Calculated properties

Formula  Symmetry  System  Functional  Remark  Result
MgAl2  P-3m1  (0001) surface, 21.5 Å film  LDA  -  work function φ 3.98 eV
(1 1 0) chalcopyrite AISe surface  I-42d  6.6 Å film  LDA  -  E_surf 0.45 J/m^2
In2CaSi2  P2  Si-site Sb (SbSi) (5-fold site), 1 in 12  r2SCAN  doubtful: it includes the strain energy of another functional's geometry  ΔE_sub -0.71 eV
r-BN  R3m  sheet, 2 layers  LDA  -  directionally averaged hole effective mass (harmonic mean) 1.401 mₑ
LiAg3Pd2H4  Amm2  -  PBEsol  doubtful: it includes the strain energy of another functional's geometry  excess enthalpy over a mechanical mixture of I4/mmm Li2PdH2 and I4/mmm Ag2PdH2 -11.50 meV per atom
NbW  Cmmm  (100) surface, 9.6 Å film  WC  -  E_surf 3.78 J/m^2
(1 0 0) TiHf5C6 surface  C2/m  14.5 Å film  PBE  -  work function φ 3.10 eV
AlGa3N4  Cmm2  neutral Ga-on-Al antisite (GaAl), under +1% of biaxial strain in the (110) plane, 32-atom cell, from the pure elements  LDA  -  formation energy E_f 1.81 eV